Crystal  Space group  Functional  Remark  a-axis lattice thermal conductivity at 300 K (r2SCAN, phonon BTE) [W m⁻¹ K⁻¹]  Phonon thermal conductivity along b at 300 K from r²SCAN Boltzmann transport calculations [W m⁻¹ K⁻¹]  Lattice thermal conductivity along [001] at 300 K obtained by solving the BTE with r2SCAN force constants [W m⁻¹ K⁻¹]  κ_L (avg., isotopically pure, 300 K, r2SCAN-BTE) [W m⁻¹ K⁻¹]  r2SCAN Boltzmann-transport lattice thermal conductivity κ_l along the best-conducting direction at 300 K [W m⁻¹ K⁻¹]
CsNdMnS₃  #63  r2SCAN+rVV10  without scattering by spins  2.66  0.79  1.75  1.75  2.66